Calculated properties

## AlPtV in F-43m, at the lattice parameters of TaPtAl
HSE12 results
calculated band-gap energy: 1.42 eV

## InGaAsSb in P-4m2
DFT-HSE06 results
calculated band-gap energy: 0.21 eV